Si(110) surface with its remaining dangling bonds terminated by H, reaction GeH3C4H9(g) → GeH2C4H9* + H* (dissociative adsorption) at two bonded surface atoms (bare Si and bare Si), surface cell area 1.25 nm² by RPBE//r2SCAN+rVV10 (remark: r2SCAN+rVV10 missed its lab check on barriers; other bonds change too; the product isn't quite the equation's) => reverse barrier 0.96 eV
amorphous In2O3, O atom (bonded to 3 In; 3.10 Å from the defect) (the lower in coupling of 2 such) at an O vacancy holding one H (charge +1; as H on metal; the missing O was bonded to 3 In; nearest metals In at 2.1 Å, In at 2.3 Å, In at 3.1 Å, In at 3.7 Å and In at 3.9 Å) by r2SCAN (remark: such values missed their lab check; a learned potential made the glass; includes a lasting rearrangement of the glass) => ¹⁷O QCC (C_Q) -4.58 MHz, quadrupole asymmetry parameter η 0.85